non-crystalline Ca70La5N5Zr20; r²SCAN (remark: a learned potential made the glass); material density 2.427 g/cc; average coordination number Z 12.0; average bond distance 3.710 Å; energy of formation 0.0101 eV/atom
non-crystalline SiOxNy (N/(N+O) = 0.71); r2SCAN with HSE06's shift (remark: a learned potential made the glass); theoretical band gap energy by the Tauc method 4.92 eV; n at 633 nm 1.897
non-crystalline S0.5Ga0.25Si0.25; r²SCAN (remark: a learned potential made the glass); ε(0) 10.6
a-B11Co16Fe73; r²SCAN (remark: a learned potential made the glass); material density 7.658 g/cc; average coordination number Z 12.4; average bond distance 2.521 Å; energy of formation 0.0620 eV/atom
amorphous H42C23N20Si15 at 2.469 g/cm³; r²SCAN (remark: a learned potential made the glass); ε(0) 6.23
non-crystalline La0.5Al0.29Si0.21O1.605; r²SCAN (remark: a learned potential made the glass); theoretical energy gap including band tails 4.33 eV
a-Si-Ti-O (cation ratio Si:Ti = 95:5); r2SCAN with HSE06's shift (remark: a learned potential made the glass); n at 633 nm 1.487
non-crystalline Si0.45Al0.35La0.2O1.725; r²SCAN (remark: a learned potential made the glass); ΔEf -3.163 eV/atom
non-crystalline Zr0.51Ti0.32Hf0.17O2; r²SCAN (remark: a learned potential made the glass); ε(0) 22.4
non-crystalline Si0.63Mg0.37OxNy (N/(N+O) = 0.3); r2SCAN+rVV10 (remark: a learned potential made the glass); material density 2.807 g/cc; Young modulus 124 GPa; average cation CN 4.28; average bond distance 1.835 Å; energy of formation -2.37 eV/atom
non-crystalline Si0.59B0.31P0.1O1.895; r2SCAN+rVV10 (remark: a learned potential made the glass); material density 2.123 g/cc; Young modulus 43.7 GPa; average cation CN 3.70; average bond distance 1.547 Å; energy of formation -2.77 eV/atom
non-crystalline Si0.69Y0.17P0.14O1.985; r2SCAN with HSE06's shift (remark: a learned potential made the glass); theoretical band gap energy by the Tauc method 6.85 eV; n at 633 nm 1.558
amorphous Zr50Ti33Si17 oxide; r2SCAN+rVV10 (remark: a learned potential made the glass); material density 4.452 g/cc; Young modulus 115 GPa; average cation CN 5.78; average bond distance 2.016 Å; energy of formation -3.41 eV/atom
amorphous Mo55B40Si5; r²SCAN (remark: a learned potential made the glass); material density 8.238 g/cc; average coordination number Z 11.1; average bond distance 2.548 Å; energy of formation -0.110 eV/atom
a-SiBC (atomic ratio Si:B:C = 8:35:57, 2.946 g/cc); r2SCAN+rVV10 (remark: a learned potential made the glass); Young modulus 444 GPa; average bond distance 1.652 Å; energy of formation 0.435 eV/atom; p 15 GPa
amorphous Zr50Hf30La20 oxynitride with 15% N; r2SCAN with HSE06's shift (remark: a learned potential made the glass); theoretical band gap energy by the Tauc method 3.99 eV; n at 633 nm 2.230